{"compound": "MgTaF7", "space_group": "Imma, orthorhombic", "system": "(101) face", "method": "r²SCAN+rVV10", "surface energy per unit area [J/m^2]": 0.44}
{"compound": "CsTl3F4", "space_group": "Pm, monoclinic", "system": "(20-1) face", "method": "r²SCAN+rVV10", "surface energy per unit area [J/m^2]": 0.29}
{"compound": "Zr3Ni", "space_group": "Cmcm", "system": "(001) surface, no spin", "method": "DFT-r2SCAN", "surface energy per unit area [J/m^2]": 1.70}
{"compound": "Mg7MoInSn7Sb16", "space_group": "P1, triclinic", "system": "(01-1) face", "method": "r²SCAN+rVV10", "surface energy per unit area [J/m^2]": 0.53}
{"compound": "As4S3", "space_group": "Pnma, orthorhombic", "system": "(001) face", "method": "r²SCAN+rVV10", "surface energy per unit area [J/m^2]": 0.19}
{"compound": "Zn2P2S6", "space_group": "P-1, triclinic", "system": "(001) face", "method": "DFT-r2SCAN", "surface energy per unit area [J/m^2]": 0.03}
{"compound": "Pt2Te3S", "space_group": "P6_3mc, hexagonal", "system": "(0001) face", "method": "r²SCAN+rVV10", "surface energy per unit area [J/m^2]": 0.22}
{"compound": "KAg3GaTa3O12", "space_group": "R-3m, rhombohedral", "system": "(01-15) face", "method": "DFT-r2SCAN", "remark": "perhaps lowered by a distortion", "surface energy per unit area [J/m^2]": 0.40}
{"compound": "SrCa(O2)2", "space_group": "P4/mmm", "system": "(110) surface", "method": "DFT-r2SCAN", "remark": "perhaps lowered by a distortion", "surface energy per unit area [J/m^2]": 0.58}
{"compound": "TiBe8Ge7P16", "space_group": "P-4, tetragonal", "system": "(103) face", "method": "DFT-r2SCAN", "remark": "may be polar", "surface energy per unit area [J/m^2]": 1.17}
{"compound": "Nb4Mo7Au6Si20", "space_group": "I4/mmm, tetragonal", "system": "(001) face, alternative slab cut", "method": "DFT-r2SCAN", "surface energy per unit area [J/m^2]": 1.21}
{"compound": "Hf2Ru5Ga2", "space_group": "Cmcm, orthorhombic", "system": "(001) face", "method": "DFT-r2SCAN", "surface energy per unit area [J/m^2]": 2.15}